hexagonal CoGeMn(101̄0) surface (space group P6̄2m), 5.3 Å thick film
functional: PBEsol+DMFT
largest lasting magnetic moment of any d shell in the paramagnetic regime: 3.524 μ_B
maximum short-time (τ = 0) d-shell moment: 3.666 μ_B